compound, space group, case, functional, remark, surface energy γ [J m-2]
ZrTiC2, Pmmn, "(010) surface, 6.8 Å film", PBE, doubtful: it includes the strain energy of another functional's geometry, 1.5